{"formula": "tetragonal Ba1 Bi1 Cu1", "sg": "I41md", "case": "(110) face, thickness t = 6.6 Å", "xc": "HSE06", "computed band-gap energy [eV]": 0.90}
{"formula": "tetragonal Ga2 Mn1", "sg": "P4/mmm", "case": "molybdenum substitutional on manganese (Mo_Mn), 25% Mo doping", "xc": "LAK", "electronic density of states near the Fermi level (within about 0.4 eV) [states/eV per atom]": 0.355, "spin polarization near the Fermi level [%]": -30.57, "net magnetic moment of the simulation cell (spin only) [μ_B]": 8.677, "maximum atom-resolved spin moment [μ_B]": 3.498}